Calculations on the Wulff shape of tetragonal (P42/nmc) HfO2 (indexed on the primitive cell, with water at a chemical potential of -1.5 eV from a free molecule's energy at 0 K, built from the faces (001), (100), (101), (110), (112)) with r²SCAN+rVV10 (remark: not checked against measurements) yield an area share of the (112) faces of 25 %.